Computed values

When the europium indium oxide Eu3InO (No. 221) is calculated with a learned potential, quasi-harmonic to first order, on a structure that the potential relaxed and DFT didn't, the direction-averaged linear CTE at 300 K (MLIP) is 16.8 ×10⁻⁶ K⁻¹, the mean αL (ML potential, 300–1000 K) is 17.4 ×10⁻⁶ K⁻¹, the Grüneisen γ (300 K, ML potential) is 1.45, the MLIP-predicted isochoric thermal pressure coefficient at 300 K is 2.20 MPa/K, the linear thermal expansion coefficient along the a axis at 300 K from a machine-learning potential is 16.8 ×10⁻⁶ K⁻¹ and the linear thermal expansion coefficient along the b axis at 300 K from a machine-learned potential is 16.8 ×10⁻⁶ K⁻¹. When rock-salt ZrN (No. 225) is calculated with a learned potential, quasi-harmonic to first order, on a structure that the potential relaxed and DFT didn't, the direction-averaged linear CTE at 300 K (MLIP) is 6.1 ×10⁻⁶ K⁻¹, the mean αL (ML potential, 300–1000 K) is 7.2 ×10⁻⁶ K⁻¹, the Grüneisen γ (300 K, ML potential) is 1.80, the MLIP-predicted isochoric thermal pressure coefficient at 300 K is 4.90 MPa/K, the linear thermal expansion coefficient along the a axis at 300 K from a machine-learning potential is 6.1 ×10⁻⁶ K⁻¹ and the linear thermal expansion coefficient along the b axis at 300 K from a machine-learned potential is 6.1 ×10⁻⁶ K⁻¹. As measured, ZrN (Fm-3m) has a linear thermal expansion coefficient of 7 10⁻⁶/K (ceramic) and a linear thermal expansion coefficient of 7.24 10⁻⁶/K (293 to 1373 K, 4.4% porosity). We ran a learned potential, quasi-harmonic to first order, on a structure that the potential relaxed and DFT didn't on D022 TiAl3 and found that its direction-averaged linear CTE at 300 K (MLIP) is 11.5 ×10⁻⁶ K⁻¹, its mean αL (ML potential, 300–1000 K) is 12.6 ×10⁻⁶ K⁻¹, its Grüneisen γ (300 K, ML potential) is 1.59, its MLIP-predicted isochoric thermal pressure coefficient at 300 K is 3.67 MPa/K, its linear thermal expansion coefficient along the a axis at 300 K from a machine-learning potential is 11.0 ×10⁻⁶ K⁻¹ and its linear thermal expansion coefficient along the b axis at 300 K from a machine-learned potential is 11.0 ×10⁻⁶ K⁻¹. When it is measured, the linear thermal expansion coefficient is 13.5 10⁻⁶/K and the linear thermal expansion coefficient is 10.65 10⁻⁶/K (293 to 1143 K).